Computed values

DFT-PBEsol predicts that randomly distributed Zr_Cu substitutional defects in Cu in Fm3̄m (c = 2.9/100 per lattice site) has a typical nearest-neighbour Zr–Zr separation of 3.99 Å, a typical shortest Zr–Cu distance for each Zr atom of 2.60 Å and a typical nearest-neighbour Cu–Cu separation of 2.48 Å.